First-principles data

| Crystal | Space group | Functional | Total magnetic moment without the 4f contributions of Pr and Nd [μB per formula unit] |
|---|---|---|---|
| Ce₃PrNd₂N₆ | C2/m | r2SCAN | 0.00 |
| Ce₂PrNd₃N₆ | C2/m | r2SCAN | 0.00 |